Simulation summary

Formula, Symmetry, Method, Shear modulus G [GPa], Young's modulus of elasticity [GPa], ν, Mass per unit volume [g cm⁻³], B [GPa], Universal anisotropy factor AU
ZnCo5Mn4, P4/mmm, r2SCAN, 105, 265, 0.26, 8.37, 188, 0.64